Computed values

LiCa2BiTi4O12 (#105); r2SCANh; calculated electronic band gap: 2.80 eV